Computed values

| formula | space group | theory | remark | result | measured |
|---|---|---|---|---|---|
| orthorhombic NbO(PO4) | Pnma | r2SCAN | - | formation energy -2.69 eV per atom | - |
| I6Sr2Zn | P-1, #2 | r2SCAN+rVV10 | - | density 4.52 g/cm³; energy above competing phases 24 meV/atom; cohesive energy 3.08 eV/atom | - |
| tungsten monoxide (WO) | P-3m1, #164 | r2SCAN | - | density 12.74 g/cm³; cohesive energy 6.77 eV/atom; states at Fermi level 0.294 per eV per atom | - |
| NNbO3Zr | P21, #4 | HSE06 | - | calculated band gap 3.70 eV | - |
| AlIrMn4 | Amm2, #38 | r2SCAN | - | density 8.68 g/cm³; energy above competing phases 37 meV/atom; cohesive energy 4.29 eV/atom; states at Fermi level 0.50 per eV per atom | - |
| CsF4Pd(100) surface | C2/c, #15 | r2SCAN | may be polar | surface energy 0.93 J/m² | - |
| AlFe2Ga4 | P4/mbm, #127 | r2SCAN | - | volume 14.5 Å³ per atom | - |
| niobium dioxide (NbO2) | C2/m, #12 | r2SCANh | - | formation energy -2.69 eV per atom | NbO2 (I41/a): formation enthalpy = -799 kJ/mol (298 K) |